Calculated properties

- Pb2S4SnZn [Pm]: r2SCANh calculated smallest direct gap 2.557 eV, median energy of optical excitations 5.366 eV